Calculated properties

orthorhombic Li6O9Si2Ti [Cmc2_1]; r2SCAN, static, by perturbation theory; powder's static d 0.81 pm/V; static d for like polarisations in the best direction 1.96 pm/V
VO2F [Cc]; r2SCAN, static, by perturbation theory; powder's static d 25.16 pm/V; static d for like polarisations in the best direction 49.91 pm/V
ZnAu2Br3Cl [Ima2]; r2SCAN, static, by perturbation theory; powder's static d 2.50 pm/V; static d for like polarisations in the best direction 4.21 pm/V
orthorhombic Cs2LiO4V [Cmc2_1]; r2SCAN, static, by perturbation theory; powder's static d 1.95 pm/V; largest static d for like polarisations 3.06 pm/V
monoclinic B3N3O4Si2 [Cm]; r2SCAN, static, by perturbation theory; powder's static d 2.68 pm/V; static d for like polarisations in the best direction 4.89 pm/V
tetragonal CdLi2SiTe4 [I-4]; r2SCAN, static, by perturbation theory; powder's static d 32.31 pm/V; largest static d for like polarisations 44.14 pm/V
rhombohedral Na2O6TaV [R3]; r2SCAN, static, by perturbation theory; powder's static d 21.69 pm/V; static d for like polarisations in the best direction 28.11 pm/V
KCdAs3O6 [P3]; r2SCAN, static, by perturbation theory; powder's static d 11.03 pm/V; static d for like polarisations in the best direction 16.04 pm/V
rhombohedral AlPSZn [R3m]; r2SCAN, static, by perturbation theory; powder's static d 9.71 pm/V; static d for like polarisations in the best direction 15.97 pm/V